- rhombohedral SrZnC2O6 (R-3): r²SCAN formation energy per atom -2.02 eV/atom
- trigonal AgCuF6 (P312), [11-20], [1-100] shear strain component = +1.2%: PBEsol magnetic moment per atom 0.00 μB/atom
- cubic Rh7In (Fm-3m): PET-OMat-S (machine-learned potential) (remark: without LO-TO splitting) highest Γ-point phonon frequency 247 cm^-1
- rhombohedral Ca2ScIO6 (R3): r²SCAN (remark: without LO-TO splitting) highest Γ-point phonon frequency 659 cm^-1
- tetragonal LuCo2 (I4_1/amd): optB88-vdW DOS within ~0.4 eV of EF 1.250 states/eV per atom, spin polarization near EF -37.02 %, highest spin moment of any atom 0.886 μB
- tetragonal TiPt2Cu (I4/mmm): EAM (force field) bulk modulus 207 GPa
- monoclinic PNO (Cc): HSE06 shortest N–neighbor distance in the first coordination shell 1.549 angstrom, distance from nitrogen to the furthest atom in its first coordination sphere 1.551 angstrom
- tetragonal Ta2AuZn (P4/mmm): rSCAN atomic volume 16.5 A^3/atom